DFT results

We ran RPBE//r²SCAN+rVV10 on the etch step (*Ge)2(*GeCl)SiCl → the surface without it + SiCl2(g) (SiCl2 leaving, with its neighbour's Cl; Ge in place of three of the site's Si neighbours) on Si(100)-(2×1) passivated with one Cl per dimer atom (two per dimer) (periodic surface cell, 1.18 nm² in area) (remark: r2SCAN+rVV10 missed its lab check on desorption; for the first to leave a perfect terrace) and found that its reaction energy (to the separated products) is 2.61 eV and its desorption energy of the gaseous product is -0.41 eV.